[PBE] vacancy-ordered double perovskite SnCs₂Cl₆, strontium replacing cesium, 1/8 substitution: ΔE_sub = -0.7 eV
[SevenNet-0 (machine-learned potential)] MoRe3S4Te4 in R3m, Bi substituting for Mo, 1 in 4: ΔE_sub = 2.7 eV
[PBE] Al2InGa3Sb6 in P31m, Si substituting for Ga, 1 in 9 (remark: doubtful: it includes the strain energy of another functional's geometry): ΔE_sub = 1.1 eV
[PBE+D3(BJ)] Al₂NP in R3̄m, rhombohedral, sulfur replacing phosphorus, 1/7 substitution (remark: doubtful: it includes the strain energy of another functional's geometry): ΔE_sub = -0.8 eV
[MACE-MPA-0+D3(BJ) (machine-learned potential)] Al2SeS in R3m, Cl substituting for S (site 1 of 2), 1 in 8: ΔE_sub = 0.3 eV
[r2SCAN] Ga2BP3 in Cc, S substituting for P (site 2 of 3), 1 in 18 (remark: doubtful): ΔE_sub = 0.8 eV
[PBEsol] Na₄K₄AsPCl₂ in Pm, monoclinic, selenium replacing chlorine (site 2 of 2), 1/4 substitution: ΔE_sub = 0.7 eV
[PET-OMat-S (machine-learned potential)] TiSi in Cmmm, orthorhombic, niobium replacing titanium, doped at 1 in 16, biaxially strained by +1.2% in the (100) plane: ΔE_sub = 0.5 eV